Calculated properties

Q: What does rev-vdW-DF2 give for the SiN(a) → N(a) + Si(a) dissociation step on the Ru(0001) facet (remark: not checked against measurements)?
A: The reaction energy (each species adsorbed separately) is -0.55 eV.

Q: What does r²SCAN on HSE06 geometries give for Ga on In's site next to a vacancy of In in bixbyite In2O3 [Ia-3] (charge 0, spin 1/2, on the In site with 6 O at a mean 2.19 Å and the In site with 6 O at a mean 2.19 Å, about C1 symmetry, nucleus: In with 6 O at 2.09 to 2.49 Å, 2.49 Å from the atom with the most spin)?
A: The quadrupole coupling eQVzz/h of ¹¹⁵In is 261 MHz and the net spin on the atom (in its Voronoi cell) is -0.001 electrons.

Task: estimate the PBEsol result for B-for-Si substitution at the Σ5 (310)[001] STGB of fluorite NiSi₂ (solute concentration at the boundary of 1 atom/0.92 nm²) (remark: not checked against measurements; the fracture surfaces are metastable; the cut leaves faces that lie above the crystal's plain ones).
Answer: Rice-Wang change in the work of separation per solute atom (negative if embrittling) (solute left where the cleavage finds it) 0.40 eV

Q: What does rev-vdW-DF2 give for an ordered monolayer of the carboxylic acid C11H5F17O2 (R-COOH → RCOO* + H*, R = 1H,1H,2H,2H-perfluorodecyl, H* on a surface anion) on bare monoclinic HfO2(001) (1.9 molecules per nm², 1 per cell) (remark: not checked against measurements; includes a rearrangement of the surface)?
A: The reaction energy per molecule (from the uncoated surface and the gas, negative if favourable) is -3.48 eV and the reaction energy per area (from the uncoated surface and the gas, negative if favourable) is -6.6 eV/nm².

Task: estimate the r²SCAN+rVV10 result for WOCl4 adsorbed on a full inhibitor layer of butanethiol (bound by BuSH → C4H9* + S* + ½ H2; 2.7 per nm²) on bare (110) face of tungsten (supercell area of 1.48 nm²) (remark: not checked against measurements; the adsorbed precursor is ionized, so this holds only at about one per cell).
Answer: molecular adsorption energy (negative if bound) -1.62 eV

Q: What does LAK + Boltzmann transport with a constant mean free path give for Li₇Pb₂ [#164] (crystal structure from r2SCAN) (remark: the same calculation in r2SCAN missed its lab check; so anisotropic that a polycrystal's value can lie far from the mean)?
A: The ordinary weak-field Hall coefficient at 295 K (negative if electron-like) (field along a) is 8.80 ×10⁻¹⁰ m³/C, the ordinary weak-field Hall coefficient at 295 K (negative if electron-like) (field along c) is 7.61 ×10⁻¹⁰ m³/C and the ordinary weak-field Hall coefficient at 295 K (negative if electron-like) (averaged over directions) is 8.40 ×10⁻¹⁰ m³/C.

Q: What does r²SCAN+rVV10//rev-vdW-DF2 give for the elementary step CHNH* → CNH* + H* at the N/Ti-terminated (100) surface of TiN (remark: not checked against measurements)?
A: The reaction energy (each species adsorbed separately) is 1.14 eV.

Q: What does ωB97M-V without VV10//ωB97X-D3(BJ) give for gaseous SiMe3(acac) (name: (acetylacetonato)trimethylsilane)?
A: The dipole moment is 4.02 D.

Q: What does PBEsol ΔSCF on r²SCAN+rVV10 geometries give for a C atom (bonded to 3 H and Si; one of 3 alike) of intact adsorbed SiMe3(OMe) on adsorbate-free Ir (111) facet (surface concentration Γ = 0.98 nm⁻²) (remark: not checked against measurements)?
A: The core-level C 1s binding-energy shift (relative to C bonded to 3 H and Si in gaseous SiMe3(OMe), after adding the adsorbate-free surface's work function) is -0.75 eV.

Q: What does RPBE//rev-vdW-DF2 give for the reaction HI* + O* → OH* + I* on Cu(111) (remark: not checked against measurements)?
A: The reaction energy (each species adsorbed separately) is -2.01 eV.

Q: What does RPBE//rev-vdW-DF2 give for the loss of one CH₃CH(CH₂)CH₃ ligand from Ta(CH₃CH(CH₂)CH₃)I4* to form TaI₄* and CH₃CH(CH₂)CH₃* on aluminum-terminated Al₃Ta(110)?
A: The activation barrier from the adsorbed reactant is 0.09 eV.

Task: estimate the RPBE on rescaled r²SCAN geometries result for one hydrogen atom introduced into the amorphous Pd₈₀Si₂₀ structure (mean of the supercells, without zero-point correction) (remark: the same calculation in r2SCAN missed its lab check on diffusion barriers; a learned potential made the glass).
Answer: solution energy at the most stable site (per atom, from H2 gas) 0.01 eV